GGA-PBEsol predicts that a neutral P vacancy (site 3 of 5) in InGaAl3P5 (Cm) (30-atom cell) (remark: doubtful: the moment doesn't fit the electron count, so bands are partly filled on this k-mesh) has a net spin magnetic moment per cell of 0.875 μ_B and a maximum atom-resolved spin moment of 0.052 μ_B.
r2SCAN meta-GGA predicts that MgZn3SeTe3 (Cm) has a hole effective mass (harmonic mean over directions) of 0.329 mₑ.
r2SCAN+rVV10 predicts that Rh substituting for Co in MgIrCoAl (F-43m) (1 in 8) has an electronic density of states near the Fermi level (within about 0.4 eV) of 0.459 states/eV per atom.
GGA-PBEsol predicts that CaPbS2Sn2Te2 (Imma) (remark: doubtful: the cell and its end members may not have kept one structure) has a formation energy referenced to the Imma phases of CaPbSn2Te4 and CaPbSn2S4 of 90.84 meV/atom.